P41212 SiO2(001) on P42/nmc HfO2(100), fit 3 by r2SCAN+rVV10 with HSE06 band edges -> ΔEv (SiO₂ relative to HfO₂) -0.903 eV, ΔEc (SiO₂ relative to HfO₂) 0.348 eV
BaTe₃(001) (P-42₁m)/Sb₂Se₃(101) (Pnma) heterointerface by r2SCAN+rVV10 with HSE06 band edges -> ΔEv (BaTe₃ relative to Sb₂Se₃) 0.114 eV, ΔEc (BaTe₃ relative to Sb₂Se₃) 0.156 eV